DFT results

## rhombohedral AuSn2Bi [R-3m, no. 166], (11-20) surface plane, 6.4 Å thin film
rMS-RPBEl results
remark: doubtful
density of states within about 0.2 eV of the Fermi level: 0.541 states/eV per atom